- the aqueous half-reaction [VO2Cl2(OH)]²⁻ + H⁺ + e⁻ ⇌ [VOCl2(OH)2]²⁻: PBE0-D3(BJ)/SMD//B3LYP-D4 with 12 explicit outer waters (remark: the method's mean absolute error on like measurements is 0.19 V) standard reduction potential vs SHE 0.97 V
- aqueous half-reaction [Cu(C2H3O2)(H2O)5]⁺ + e⁻ ⇌ [Cu(C2H3O2)(H2O)] + 4 H2O, ligand, in any protonation state: acetate: r2SCAN-D4/SMD//B3LYP-D4 with no outer waters and a literature proton hydration energy (remark: the same calculation in ωB97M-V/SMD missed its lab check; the method's mean absolute error on like measurements is 0.26 V) standard reduction potential vs SHE 0.11 V
- aqueous half-reaction [WO2Cl2(H2O)2] + H⁺ + e⁻ ⇌ [WOCl2(OH)(H2O)2]: LC-ωPBE-D3(BJ)/SMD//B3LYP-D4 with no outer waters (remark: the same calculation in ωB97M-V/SMD missed its lab check; the method's mean absolute error on like measurements is 0.44 V) standard reduction potential vs SHE 0.13 V
- the aqueous half-reaction [Fe(C5H7O2)(H2O)4]²⁺ + e⁻ ⇌ [Fe(C5H7O2)(H2O)4]⁺, ligand, in any protonation state: acetylacetonate: ωB97M-V/SMD//B3LYP-D4 with 12 explicit outer waters (remark: the method's mean absolute error on like measurements is 0.19 V) standard reduction potential vs SHE 0.77 V
- the aqueous half-reaction [Ir(OH)3(H2O)3]⁺ + H⁺ + e⁻ ⇌ [Ir(OH)2(H2O)4]⁺: PBE0-D3(BJ)/SMD//B3LYP-D4 with no outer waters (remark: the same calculation in ωB97M-V/SMD missed its lab check; the method's mean absolute error on like measurements is 0.38 V) standard reduction potential vs SHE 0.81 V
- aqueous half-reaction [VO2(OH)2]⁻ + H2O + H⁺ + e⁻ ⇌ [VO(OH)3(H2O)]⁻: ωB97M-V/SMD//B3LYP-D4 with 12 explicit outer waters (remark: the method's mean absolute error on like measurements is 0.19 V) standard reduction potential vs SHE 0.64 V
- aqueous half-reaction [Ce(OH)3(H2O)4]⁺ + e⁻ ⇌ [Ce(OH)3(H2O)3] + H2O: PBE0-D3(BJ)/SMD//B3LYP-D4 with no outer waters and a literature proton hydration energy (remark: the same calculation in ωB97M-V/SMD missed its lab check; the method's mean absolute error on like measurements is 0.38 V) standard reduction potential vs SHE 0.48 V
- aqueous half-reaction [Co(H3SiO4)(H2O)5]²⁺ + e⁻ ⇌ [Co(H3SiO4)(H2O)5]⁺, ligand, in any protonation state: silicate: PBE0-D3(BJ)/SMD//B3LYP-D4 with 12 explicit outer waters (remark: the method's mean absolute error on like measurements is 0.19 V) standard reduction potential vs SHE 1.92 V
- the aqueous half-reaction [Pt(OH)6]²⁻ + 2 H⁺ + 2 e⁻ ⇌ [Pt(OH)4]²⁻ + 2 H2O: LC-ωPBE-D3(BJ)/SMD//B3LYP-D4 with no outer waters (remark: the same calculation in ωB97M-V/SMD missed its lab check; the method's mean absolute error on like measurements is 0.44 V) standard reduction potential vs SHE 0.82 V
- aqueous half-reaction [RuF2(OH)2(H2O)2] + H⁺ + e⁻ ⇌ [RuF2(OH)(H2O)3]: r2SCAN-D4/SMD//B3LYP-D4 with no outer waters (remark: the same calculation in ωB97M-V/SMD missed its lab check; the method's mean absolute error on like measurements is 0.26 V) standard reduction potential vs SHE 0.05 V
- the aqueous half-reaction [Ru(C6H5N3)(H2O)5]³⁺ + e⁻ ⇌ [Ru(C6H5N3)(H2O)5]²⁺, ligand, in any protonation state: benzotriazole: ωB97M-V/SMD//B3LYP-D4 with no outer waters and a literature proton hydration energy (remark: this method missed its lab check; the method's mean absolute error on like measurements is 0.49 V) standard reduction potential vs SHE 1.13 V
- electrode reaction [Fe(OH)2(H2O)4]⁺ + H⁺ + e⁻ ⇄ [Fe(OH)(H2O)5]⁺ in aqueous media: r2SCAN-D4/SMD//B3LYP-D4 with 12 explicit outer waters (remark: the method's mean absolute error on like measurements is 0.30 V) standard reduction potential vs SHE 0.18 V
- half-reaction [RuF3(H2O)3]⁺(aq) + e⁻ → [RuF3(H2O)3](aq): r2SCAN-D4/SMD//B3LYP-D4 with 12 explicit outer waters (remark: the method's mean absolute error on like measurements is 0.30 V) standard reduction potential vs SHE 0.61 V
- the aqueous half-reaction [CrO3F]⁻ + 2 H2O + 3 H⁺ + 3 e⁻ ⇌ [CrF(OH)3(H2O)2]⁻: ωB97M-V/SMD//B3LYP-D4 with no outer waters (remark: this method missed its lab check; the method's mean absolute error on like measurements is 0.49 V) standard reduction potential vs SHE 1.15 V
- aqueous half-reaction [Fe(NH3)3(H2O)3]³⁺ + e⁻ ⇌ [Fe(NH3)3(H2O)3]²⁺: ωB97M-V/SMD//B3LYP-D4 with no outer waters and a literature proton hydration energy (remark: this method missed its lab check; the method's mean absolute error on like measurements is 0.49 V) standard reduction potential vs SHE 1.52 V
- aqueous half-reaction [Ru(C4H4O6)(H2O)4]⁺ + e⁻ ⇌ [Ru(C4H4O6)(H2O)3] + H2O, ligand, in any protonation state: L-tartrate: ωB97M-V/SMD//B3LYP-D4 with no outer waters and a literature proton hydration energy (remark: this method missed its lab check; the method's mean absolute error on like measurements is 0.49 V) standard reduction potential vs SHE 0.40 V
- the aqueous half-reaction [Pd(OH)2(H2O)4]²⁺ + 2 H⁺ + 2 e⁻ ⇌ [Pd(H2O)4]²⁺ + 2 H2O: PBE0-D3(BJ)/SMD//B3LYP-D4 with no outer waters (remark: the same calculation in ωB97M-V/SMD missed its lab check; the method's mean absolute error on like measurements is 0.38 V) standard reduction potential vs SHE 1.81 V
- half-reaction [VCl2(H2O)4]⁺(aq) + e⁻ → [VCl2(H2O)4](aq): LC-ωPBE-D3(BJ)/SMD//B3LYP-D4 with no outer waters and a literature proton hydration energy (remark: the same calculation in ωB97M-V/SMD missed its lab check; the method's mean absolute error on like measurements is 0.44 V) standard reduction potential vs SHE 0.23 V
- the aqueous half-reaction [Ru(C3H2O4)(H2O)4]⁺ + e⁻ ⇌ [Ru(C3H2O4)(H2O)4], ligand, in any protonation state: malonate: PBE0-D3(BJ)/SMD//B3LYP-D4 with no outer waters and a literature proton hydration energy (remark: the same calculation in ωB97M-V/SMD missed its lab check; the method's mean absolute error on like measurements is 0.38 V) standard reduction potential vs SHE 0.09 V
- cathodic reaction of [SbF(OH)5]⁻ with 2 H⁺ and 2 e⁻ to give [SbF(OH)3]⁻ and 2 H2O in aqueous media: r2SCAN-D4/SMD//B3LYP-D4 with 12 explicit outer waters (remark: the method's mean absolute error on like measurements is 0.30 V) standard reduction potential vs SHE 0.38 V
- aqueous half-reaction [Ru(HO2)(H2O)5]³⁺ + e⁻ ⇌ [Ru(HO2)(H2O)5]²⁺, ligand, in any protonation state: peroxide: ωB97M-V/SMD//B3LYP-D4 with 12 explicit outer waters (remark: the method's mean absolute error on like measurements is 0.19 V; a ligand is largely a radical, so the oxidation state is only formal) standard reduction potential vs SHE 1.54 V
- aqueous half-reaction [Fe(CN)(H2O)5]²⁺ + e⁻ ⇌ [Fe(CN)(H2O)5]⁺, ligand, in any protonation state: cyanide: LC-ωPBE-D3(BJ)/SMD//B3LYP-D4 with no outer waters and a literature proton hydration energy (remark: the same calculation in ωB97M-V/SMD missed its lab check; the method's mean absolute error on like measurements is 0.44 V) standard reduction potential vs SHE 1.75 V
- aqueous half-reaction [RuOF4(H2O)] + 2 e⁻ ⇌ [RuF4(OH)2]²⁻: LC-ωPBE-D3(BJ)/SMD//B3LYP-D4 with no outer waters and a literature proton hydration energy (remark: the same calculation in ωB97M-V/SMD missed its lab check; the method's mean absolute error on like measurements is 0.44 V) standard reduction potential vs SHE 1.82 V
- the aqueous half-reaction [Ru(C3H4N2)(H2O)5]³⁺ + e⁻ ⇌ [Ru(C3H4N2)(H2O)5]²⁺, ligand, in any protonation state: imidazole: PBE0-D3(BJ)/SMD//B3LYP-D4 with 12 explicit outer waters (remark: the method's mean absolute error on like measurements is 0.19 V) standard reduction potential vs SHE 0.31 V
- the aqueous half-reaction [RuF(OH)4(H2O)]⁻ + e⁻ ⇌ [RuF(OH)4(H2O)]²⁻: r2SCAN-D4/SMD//B3LYP-D4 with no outer waters and a literature proton hydration energy (remark: the same calculation in ωB97M-V/SMD missed its lab check; the method's mean absolute error on like measurements is 0.26 V) standard reduction potential vs SHE -1.07 V
- aqueous half-reaction [MoO2Cl(OH)(H2O)2] + e⁻ ⇌ [MoOCl(OH)3(H2O)]⁻: ωB97M-V/SMD//B3LYP-D4 with no outer waters and a literature proton hydration energy (remark: this method missed its lab check; the method's mean absolute error on like measurements is 0.49 V) standard reduction potential vs SHE 0.32 V
- aqueous half-reaction [MoO(H2O)5]²⁺ + e⁻ ⇌ [Mo(OH)2(H2O)4]⁺: r2SCAN-D4/SMD//B3LYP-D4 with no outer waters and a literature proton hydration energy (remark: the same calculation in ωB97M-V/SMD missed its lab check; the method's mean absolute error on like measurements is 0.26 V) standard reduction potential vs SHE -0.15 V
- aqueous half-reaction [Cu(C3H10N2)(H2O)3]²⁺ + e⁻ ⇌ [Cu(C3H10N2)(H2O)]⁺ + 2 H2O, ligand, in any protonation state: 1,3-diaminopropane: ωB97M-V/SMD//B3LYP-D4 with no outer waters and a literature proton hydration energy (remark: this method missed its lab check; the method's mean absolute error on like measurements is 0.49 V; a structure keeps a stray imaginary mode) standard reduction potential vs SHE 0.40 V
- electrode reaction [SnCl3(H2O)3]⁺ + 2 e⁻ = [SnCl3]⁻ + 3 H2O in water: ωB97M-V/SMD//B3LYP-D4 with 12 explicit outer waters plus a DLPNO-CCSD(T) correction found without them (remark: the method's mean absolute error on like measurements is 0.09 V) standard reduction potential vs SHE 0.03 V
- aqueous half-reaction [Cu(SO4)2(H2O)4]²⁻ + e⁻ ⇌ [Cu(SO4)2]³⁻ + 4 H2O, ligand, in any protonation state: sulfate: ωB97M-V/SMD//B3LYP-D4 with no outer waters and a literature proton hydration energy (remark: this method missed its lab check; the method's mean absolute error on like measurements is 0.49 V) standard reduction potential vs SHE 0.23 V
- aqueous half-reaction [Ce(NH3)(H2O)8]⁴⁺ + e⁻ ⇌ [Ce(NH3)(H2O)8]³⁺: ωB97M-V/C-PCM//B3LYP-D4 with no outer waters and a literature proton hydration energy (remark: the same calculation in ωB97M-V/SMD missed its lab check) standard reduction potential vs SHE 3.30 V
- aqueous half-reaction [VO(OH)(H2O)4]²⁺ + H⁺ + e⁻ ⇌ [VO(H2O)5]²⁺: LC-ωPBE-D3(BJ)/SMD//B3LYP-D4 with no outer waters (remark: the same calculation in ωB97M-V/SMD missed its lab check; the method's mean absolute error on like measurements is 0.44 V) standard reduction potential vs SHE 1.84 V